First-principles data

C (space group Fd-3m), B on C's site next to interstitial H, net spin 0 μB at charge 0 and 1 μB at charge -1
functional: HSE06
remark: the pair isn't bound at some charges
mass-weighted displacement ΔQ between the charge states (0/-1): 2.47 amu^½ Å
largest displacement of an atom between the charge states (0/-1): 1.19 Å

bixbyite indium oxide, interstitial fluorine atom ($\mathrm{F_{i}}$), spin magnetic moments of 2 and 1 μB in charge states +1 and 0, respectively
functional: HISS
remark: the same atoms are lower as another defect
mass-weighted displacement ΔQ between the charge states (+1/0): 3.38 amu^½ Å
largest displacement of an atom between the charge states (+1/0): 0.20 Å